Relaxed structures from a DFT study of the etch step *AsH + HBr(g) → Br (on 1 Ga) + *AsH-H (HBr splitting its H-Br bond; once the site has reacted with 1 HBr) on bare GaAs(110)

They can include metastable forms, forms that only their symmetry keeps from distorting, and reference structures, such as a clean host or a free molecule. Many lattices were held, and may come from another functional. Learned potentials proposed many of the starting structures, and made any amorphous part.

A slab (30 As, 2 Br, 30 Ga and 2 H atoms), relaxed in r2SCAN+rVV10 with the first 24 atoms held:
64
Lattice="11.9803 0 0 0 11.2952 0 0 0 25" pbc="T T F"
As 1.997 1.584 6
As 5.99 1.583 6.001
As 9.984 1.584 6
As 1.997 7.231 6
As 5.99 7.231 6
As 9.984 7.231 6
Ga 0 0.397 6.671
Ga 3.993 0.396 6.671
Ga 7.987 0.396 6.671
Ga 0 6.044 6.671
Ga 3.993 6.044 6.671
Ga 7.987 6.044 6.671
Ga 1.996 2.787 8.159
Ga 5.99 2.787 8.159
Ga 9.984 2.787 8.159
As 0 4.211 8.239
As 3.993 4.21 8.239
As 7.987 4.21 8.239
Ga 1.997 8.434 8.158
Ga 5.99 8.434 8.159
Ga 9.984 8.434 8.158
As 0 9.858 8.238
As 3.993 9.858 8.238
As 7.987 9.858 8.238
As 1.994 1.425 10.235
As 5.99 1.41 10.2
As 9.989 1.427 10.237
Ga -0.001 5.637 10.243
Ga 3.979 5.664 10.226
Ga 8 5.663 10.227
As 1.983 7.09 10.235
As 5.99 7.087 10.244
As 9.995 7.09 10.235
Ga 0 11.283 10.246
Ga 3.979 11.281 10.253
Ga 8.002 11.284 10.251
Ga 5.988 2.899 12.138
As 0.002 4.192 12.233
As 3.956 4.223 12.215
As 8.021 4.224 12.217
As 7.989 9.86 12.244
Ga 1.992 2.747 12.321
Ga 9.99 2.756 12.321
Ga 2.003 8.436 12.315
Ga 5.988 8.43 12.335
Ga 9.984 8.436 12.314
As 0.002 9.869 12.26
As 3.993 9.867 12.251
Ga 0 6.033 13.795
Ga 3.982 6.048 13.796
Ga 7.998 6.048 13.798
Ga 0.002 0.404 13.851
As 5.986 1.387 14.043
Ga 3.855 0.142 14.107
Ga 8.123 0.163 14.068
As 1.98 1.616 14.511
As 10.002 1.614 14.51
As 1.988 7.23 14.477
As 5.99 7.196 14.484
As 9.993 7.23 14.477
H 5.999 2.282 15.26
Br 4.268 10.164 16.218
H 6.036 10.164 16.169
Br 7.7 10.155 16.219

A slab (30 As, 2 Br, 30 Ga and 2 H atoms), relaxed in r2SCAN+rVV10 with the first 24 atoms held:
64
Lattice="11.9803 0 0 0 11.2952 0 0 0 25" pbc="T T F"
As 1.997 1.584 6
As 5.99 1.583 6.001
As 9.984 1.584 6
As 1.997 7.231 6
As 5.99 7.231 6
As 9.984 7.231 6
Ga 0 0.397 6.671
Ga 3.993 0.396 6.671
Ga 7.987 0.396 6.671
Ga 0 6.044 6.671
Ga 3.993 6.044 6.671
Ga 7.987 6.044 6.671
Ga 1.996 2.787 8.159
Ga 5.99 2.787 8.159
Ga 9.984 2.787 8.159
As 0 4.211 8.239
As 3.993 4.21 8.239
As 7.987 4.21 8.239
Ga 1.997 8.434 8.158
Ga 5.99 8.434 8.159
Ga 9.984 8.434 8.158
As 0 9.858 8.238
As 3.993 9.858 8.238
As 7.987 9.858 8.238
As 2.001 1.415 10.221
As 5.989 1.403 10.214
As 9.995 1.408 10.215
Ga 0.001 5.641 10.233
Ga 3.98 5.683 10.219
Ga 7.979 5.661 10.232
As 1.979 7.099 10.233
As 9.988 7.077 10.218
Ga 8.005 11.289 10.248
As 5.987 7.11 10.263
Ga 0.013 11.269 10.25
Ga 3.981 11.269 10.265
Ga 5.988 2.916 12.13
As 0.001 4.173 12.189
As 3.949 4.237 12.201
As 8.023 4.219 12.227
As 7.98 9.848 12.226
Ga 1.994 2.743 12.292
Ga 9.987 2.745 12.268
Ga 2.011 8.433 12.324
Ga 9.99 8.401 12.295
As 3.983 9.888 12.279
As 11.979 9.865 12.269
Ga 5.96 8.425 12.394
Ga 0.01 6.007 13.743
Ga 0.011 0.442 13.82
Ga 3.979 6.048 13.805
Ga 7.989 6.051 13.807
As 5.613 1.593 14.176
Ga 8.638 11.066 14.19
Ga 3.677 0.003 14.254
As 1.939 1.662 14.485
As 10.025 1.668 14.485
As 1.972 7.208 14.475
As 5.986 7.197 14.53
As 10.016 7.2 14.456
H 6.9 1.025 14.745
H 5.414 2.616 15.268
Br 8.089 10.021 16.17
Br 3.946 10.067 16.204

A slab (30 As, 2 Br, 30 Ga and 2 H atoms), relaxed in r2SCAN+rVV10 with the first 24 atoms held:
64
Lattice="11.9803 0 0 0 11.2952 0 0 0 25" pbc="T T F"
As 1.997 1.584 6
As 5.99 1.583 6.001
As 9.984 1.584 6
As 1.997 7.231 6
As 5.99 7.231 6
As 9.984 7.231 6
Ga 0 0.397 6.671
Ga 3.993 0.396 6.671
Ga 7.987 0.396 6.671
Ga 0 6.044 6.671
Ga 3.993 6.044 6.671
Ga 7.987 6.044 6.671
Ga 1.996 2.787 8.159
Ga 5.99 2.787 8.159
Ga 9.984 2.787 8.159
As 0 4.211 8.239
As 3.993 4.21 8.239
As 7.987 4.21 8.239
Ga 1.997 8.434 8.158
Ga 5.99 8.434 8.159
Ga 9.984 8.434 8.158
As 0 9.858 8.238
As 3.993 9.858 8.238
As 7.987 9.858 8.238
As 1.993 1.426 10.235
As 5.991 1.41 10.2
As 9.988 1.428 10.237
Ga -0.001 5.638 10.242
Ga 3.979 5.663 10.226
Ga 8.001 5.663 10.227
As 1.984 7.09 10.235
As 5.99 7.087 10.244
As 9.996 7.09 10.235
Ga 0 11.284 10.247
Ga 3.98 11.283 10.251
Ga 8.003 11.283 10.252
Ga 5.99 2.899 12.139
As 0.001 4.192 12.232
As 3.957 4.223 12.216
As 8.023 4.225 12.219
As 3.993 9.863 12.246
As 7.99 9.864 12.247
Ga 1.992 2.75 12.321
Ga 9.989 2.754 12.323
Ga 2.001 8.436 12.315
Ga 5.992 8.43 12.335
Ga 9.982 8.436 12.314
As 0.001 9.869 12.261
Ga 0 6.032 13.793
Ga 3.982 6.048 13.797
Ga 8 6.05 13.799
Ga 0.001 0.403 13.854
As 5.992 1.389 14.042
Ga 3.857 0.155 14.084
Ga 8.127 0.152 14.089
As 1.98 1.615 14.511
As 10.003 1.616 14.511
As 1.987 7.229 14.477
As 5.99 7.198 14.484
As 9.996 7.231 14.478
H 5.989 2.285 15.259
Br 4.281 10.165 16.218
H 5.984 10.169 16.165
Br 7.706 10.164 16.216
